DFT results

When Co2Cr4CAs (P-3m1) is calculated with PET-OMat-S (machine-learned potential) (remark: without LO-TO splitting), the top zone-centre optical mode is 714 cm-1. We ran SevenNet-l3i5 (machine-learned potential) on Cu3MnTe2Se2 (Cmm2) (remark: without LO-TO splitting) and found that its top zone-centre optical mode is 254 cm-1. When Mn3CrTa4 (P4/mmm) is calculated with PET-OMat-S (machine-learned potential) (remark: without LO-TO splitting), the top zone-centre optical mode is 297 cm-1. We ran HSE on MoNb2Ge2 (P4/mbm) (remark: without LO-TO splitting) and found that its top zone-centre optical mode is 306 cm-1. When PuKCO5 (P6_3/mmc) is calculated with r²SCAN (remark: doubtful; without LO-TO splitting), the top zone-centre optical mode is 1481 cm-1. We ran PET-OMat-S (machine-learned potential) on NbTi3Si2 (Fmm2) (remark: without LO-TO splitting) and found that its top zone-centre optical mode is 429 cm-1. When Zn2PdLiTi8 (I4/mmm) is calculated with PET-OMAD-S (machine-learned potential) (remark: without LO-TO splitting), the top zone-centre optical mode is 429 cm-1. When Bi2ScKO6 (R3) is calculated with SevenNet-0 (machine-learned potential) (remark: without LO-TO splitting), the top zone-centre optical mode is 500 cm-1. When CrCdSi4O10 (P4/ncc) is calculated with GGA-PBEsol (remark: without LO-TO splitting), the top zone-centre optical mode is 1260 cm-1. When NbAu4 (I4/m) is calculated with GGA-PBEsol (remark: without LO-TO splitting), the top zone-centre optical mode is 166 cm-1. We ran GGA-PBEsol on BiNi4Ag4 (I4/mmm) (remark: without LO-TO splitting) and found that its top zone-centre optical mode is 222 cm-1. We ran PET-OMat-S (machine-learned potential) on BaCrSe3 (Pm-3m) (remark: not the ground state; without LO-TO splitting) and found that its top zone-centre optical mode is 162 cm-1. When a sheet of ZrS2 (on the lattice of SnS2) is calculated with CHGNet 0.3.0 (machine-learned potential) (remark: without LO-TO splitting), the top zone-centre optical mode is 301 cm-1. When FeMnWReTa4 (Pmm2) is calculated with PET-OMat-S (machine-learned potential) (remark: without LO-TO splitting), the top zone-centre optical mode is 267 cm-1. We ran PET-OMat-S (machine-learned potential) on LaCoGa2 (Cmcm) (remark: without LO-TO splitting) and found that its top zone-centre optical mode is 218 cm-1. We ran GGA-PBEsol on ordered Hf0.75Zr0.25O2 (Amm2) (biaxially strained by +1% in the (001) plane) (remark: without LO-TO splitting) and found that its top zone-centre optical mode is 659 cm-1. When NiPd2Cu2Co3 (P-4m2) is calculated with MACE-MPA-0 (machine-learned potential) (remark: without LO-TO splitting), the top zone-centre optical mode is 221 cm-1. When Co3Ni (P4/nmm) is calculated with PET-OMat-S (machine-learned potential) (remark: without LO-TO splitting), the top zone-centre optical mode is 266 cm-1. We ran r²SCAN on SnAg2SbBi2 (Cm) (remark: without LO-TO splitting) and found that its top zone-centre optical mode is 117 cm-1. When Be2HgSeTe2 (C222) is calculated with MACE-MPA-0 (machine-learned potential) (remark: without LO-TO splitting), the top zone-centre optical mode is 451 cm-1. We ran GGA-PBEsol on LiZnInSe3 (Cm) (remark: without LO-TO splitting) and found that its top zone-centre optical mode is 378 cm-1. We ran vdW-DF-C09 on Y2SrCl8 (P4/mmm) (remark: without LO-TO splitting) and found that its top zone-centre optical mode is 275 cm-1. We ran MACE-MPA-0 (machine-learned potential) on AuSmO2 (R-3m) (remark: without LO-TO splitting) and found that its top zone-centre optical mode is 605 cm-1. When Sn4RhIr (P4/mmm) is calculated with PET-OMat-S (machine-learned potential) (remark: without LO-TO splitting), the top zone-centre optical mode is 167 cm-1.